Calculated properties

Within HSE06, a neutral Ga-on-Ru antisite in RuPdGa2 [#225] (32-atom cell) is found to have a density of states within about 0.4 eV of the Fermi energy of 0.330 states/eV per atom. Within r2SCAN, Pt at the Li position in LiLa2FeO6 [#148] (1 in 4) (remark: not the ground state) is found to have a lattice constant a of 5.545 Å, a c-axis length of 13.24 Å, a ⟨d⟩ from the doped site to its 6 NNs of 1.996 Å and a change in average atomic volume of 4.799 %. Within HSE06, a neutral Al-on-As antisite in Al3P2As [P-4m2] (48-atom cell) (remark: doubtful: a missing or small moment may come from starting with too little spin, or none) is found to have a calculated widest DOS gap near the Fermi level EF of 0.345 eV, a calculated energy gap between occupied and unoccupied states of 0.000 eV, a net spin magnetisation per cell of 0.000 Bohr magnetons and a maximum site-projected spin moment of 0.000 Bohr magnetons. P substituting for N (site 3 of 4) in Ta3W3C2N4 [P3m1] (1 in 16) was studied in r2SCAN+rVV10, where its density of states within about 0.4 eV of the Fermi energy equals 0.164 states/eV per atom. A neutral S vacancy (next to 2 Al and 1 Ga) in a sheet of GaAlS3 (20-atom cell) was studied in PBEsol (remark: doubtful), where its electron affinity equals 4.26 eV. Within HSE06, Pb substituting for Sn in Ag2MnSnS4 [I-42m] (1 in 4) is found to have a density of states within about 0.4 eV of the Fermi energy of 0.007 states/eV per atom, a net spin magnetisation per cell of 20 Bohr magnetons and a maximum site-projected spin moment of 4.493 Bohr magnetons. the (10-10) Li3LaAs2 surface [#164] (7.5 Å film) was studied in vdW-DF2, where its calculated minimum direct band gap equals 0.478 eV. Zr substituting for Sc (site 2 of 2) in Sc2Ga2AlN5 [R3m] (1 in 8) was studied in r2SCAN, where its substitution energy E_sub equals 1.41 eV.